Computed values

According to r2SCAN meta-GGA, the (110) face of hafnium silicide HfSi2 (Cmcm, #63) (C49 structure, axes c < a < b, 17.7 Å slab, relaxed in the 1×1 cell, cut between atomic planes 0.70 Å apart, with Si outermost on both sides, on one of the slab's two faces, for the Si atom 2.38 Å below the outermost atom) (remark: r2SCAN probably overstates the clean faces' magnetism; may depend on the slab's thickness; the slab may have begun to change phase, so it may depend on the thickness) has an outward displacement from the ideal bulk position of 0.01 Å, a lateral atomic relaxation from the bulk-truncated position of 0.05 Å, a Bader charge of -0.99 e, a nearest-neighbor Si-Si distance of 2.391 Å and a magnetic moment on the atom of 0.00 μB.
At the binary-encounter-Bethe (BEB) theory on G0W0 levels//ωB97X-D3(BJ) level, gaseous RuH2(PF3)4 (name: dihydridotetrakis(trifluorophosphine)ruthenium) (remark: not checked against measurements) shows an electron-impact ionization rate constant (Maxwellian EEDF, Te = 2 eV) of 3e-16 m³/s, an electron-impact ionization rate constant (Maxwellian EEDF, Te = 3 eV) of 2.9e-15 m³/s, an electron-impact ionization rate constant (Maxwellian EEDF, Te = 5 eV) of 2.3e-14 m³/s and an electron-impact ionization rate constant (Maxwellian EEDF, Te = 10 eV) of 1.4e-13 m³/s.